Computed values

At the r2SCAN level, the (Mg_{Ga} + Mn_{Ga}) complex in hexagonal gallium mononitride (charge -1, Cs symmetry, local vibrational mode: the highest of 4, mainly a stretch of N-Mg, in a phonon gap) shows a fractional contribution of a nearby nitrogen atom to the kinetic energy of the mode (greater of 2 such contributions) of 0.35, a fractional contribution to the kinetic energy of the mode from one nitrogen atom located 2.08 Å from the defect magnesium of 0.25, a mode kinetic energy fraction on the defect Mg of 0.11 and a fractional contribution of a nearby nitrogen atom to the kinetic energy of the mode (lesser of 2 such contributions) of 0.07.

According to r2SCAN, the (O_{i} + O_{i}) complex in zinc-blende Si0.5Ge0.5 (F-43m) (an ordered alloy, charge 0, Cs symmetry, local vibrational mode: the highest of 7, mainly a stretch of Si-O) has a KE(O)/KE(mode) for one of the defect's two O atoms of 0.70, a kinetic energy distribution (KED) fraction for one silicon atom 1.61 Å from the defect's oxygen of 0.27 and an angle of the mode eigenvector to a ⟨111⟩ axis at one of the defect's two oxygen atoms of 20 deg.

According to r2SCAN, interstitial C next to interstitial C in C (Fd-3m) (charge 0, C1 symmetry, local vibrational mode: the highest of 5 found about its light atoms) (remark: the defect has a further local mode, which wasn't calculated) has a mode kinetic-energy fraction on the defect's C with the smaller nearest C-C separation of 0.46, a fraction of the mode's kinetic energy on one C atom 1.28 Å from the defect C atom of 0.39, a fraction of the mode's kinetic energy on one C atom 1.34 Å from the defect C atom of 0.10, a fraction of the mode's kinetic energy on a nearby C atom of 0.04 and a θ from ⟨110⟩ of the vibrational motion, defect C with the shorter distance to its nearest C of 18 deg.

According to r2SCAN, the (F_{O} + P_{Si}) complex in zircon-type hafnium(IV) silicate (charge -4, C1 symmetry, local vibrational mode: the 3rd highest of 3, mostly of atoms other than the defect's P and F, in a phonon gap) (remark: may lie within the host's longitudinal optical band) has a squared amplitude of the normalised mass-weighted eigenvector on a nearby O atom (4th largest value among 5 such atoms) of 0.06 and a squared amplitude of the normalised mass-weighted eigenvector on a nearby O atom (5th largest value among 5 such atoms) of 0.03.

According to r2SCAN, the (Si_{Ga} + Si_{Ga}) complex in cubic gallium monophosphide (charge 0, Cs symmetry, local vibrational mode: the 4th highest of 6, shared by the defect's Si and Si) (remark: the structure may be metastable in r2SCAN) has a mode KE fraction on one P at 2.27 Å from defect Si (lower of 2 values) of 0.04 and an angle between the displacement and a ⟨111⟩ direction for the defect Si farther from its nearest P of 22 deg.

According to r2SCAN, the (C_{O} + C_{O}) complex in o-hafnium(IV) oxide (Pca2_1) (charge +4, at a 4-fold site of O, C1 symmetry, local vibrational mode: the highest of 4, shared by the defect's C and C) has a KE(C)/KE(mode) for one of the defect's two C atoms of 0.56 and a proportion of the vibrational mode's kinetic energy carried by the other atom of the defect's C pair of 0.42.

According to r2SCAN, a vacancy of S next to interstitial H in 2H-MoS2 (P63/mmc) (2H polytype, at the measured lattice, charge -1, C3v symmetry, local vibrational mode: the highest of 2) has a mode kinetic energy fraction on the defect H of 0.99 and a tilt of the defect H atom's oscillation direction away from the c-axis of 1 deg.

At the r2SCAN level, the (Al_{Y} + O_{i}) complex in C-type yttrium sesquioxide (charge -2, C1 symmetry, local vibrational mode: the 2nd highest of 5, mainly a stretch of O-Al) shows a fractional contribution to the kinetic energy of the mode from one oxygen atom located 1.79 Å from the defect aluminum of 0.61, a mode kinetic energy fraction on the defect Al of 0.27 and an angle of the mode eigenvector to a ⟨100⟩ axis at the defect's aluminum atom of 23 deg.

At the r2SCAN level, the (B_{C} + Cl_{C}) complex in 4H-carborundum (P6_3mc) (4H polytype, charge -2, C1 symmetry, local vibrational mode: the only one, mainly a stretch of Si-B) (remark: may lie within the host's longitudinal optical band) shows a mode kinetic energy fraction on the defect B of 0.62, a kinetic energy distribution (KED) fraction for one silicon atom 1.86 Å from the defect's boron of 0.12 and a tilt of the defect B atom's oscillation direction away from the c-axis of 28 deg.

According to r2SCAN, the (N_{P} + V_{In}) complex in zinc-blende indium monophosphide (charge -3, C3v symmetry, local vibrational mode: the 2nd highest of 2, in a phonon gap) (remark: less sure, as it changed much with one k-point) has a mode kinetic energy fraction on the defect N of 0.51, a KE(In)/KE(mode) for In at 2.11 Å from defect N (maximum over 3 such atoms) of 0.13, a kinetic energy distribution (KED) fraction for the 2nd most contributing of 3 In atoms located 2.11 Å from the defect N of 0.13, a mode kinetic energy fraction on In at 2.11 Å from the defect N atom (3rd highest value among 3 such neighbors) of 0.12 and an angle of the mode eigenvector to a ⟨111⟩ axis at the defect's nitrogen atom of 0 deg.

At the r2SCAN level, the (C_{O} + Ti_{In}) complex in bixbyite diindium trioxide (Ia-3) (charge +1, C1 symmetry, local vibrational mode: the 2nd highest of 2) shows a mode kinetic energy fraction on the defect C of 0.49, a fractional contribution to the kinetic energy of the mode from one oxygen atom located 1.51 Å from the defect carbon of 0.29, a kinetic energy distribution (KED) fraction for one titanium atom 1.94 Å from the defect's carbon of 0.05 and an angle of the mode eigenvector to a ⟨111⟩ axis at the defect's carbon atom of 21 deg.

At the r2SCAN level, the (As_{Ge} + P_{Ge}) complex in α-germanium (at the measured lattice, charge 0, C3v symmetry, local vibrational mode: the only one, 2-fold degenerate) shows a mode kinetic energy fraction on the defect P of 0.78, a fraction of the mode's kinetic energy on a Ge atom 2.33 Å from the defect's P atom (largest fraction among 3 such atoms) of 0.07, a 2nd largest fractional contribution to the mode kinetic energy among the 3 Ge neighbours 2.33 Å away from the P of the defect of 0.07 and a fraction of the mode's kinetic energy on a Ge atom 2.33 Å from the defect's P atom (3rd largest fraction among 3 such atoms) of 0.07.